Crystal	System	Theory	Remark	Result
wurtzite zinc(II) oxide	Sb_Zn center	DD-RSH-CAM	a charge may not be stable	emission width at 300 K (hole capture at charge +2) 0.68 eV
ZB gallium(III) arsenide	Nb_Ga center	HSE06 hybrid DFT	-	emission width at 300 K (electron capture at charge +1) 0.20 eV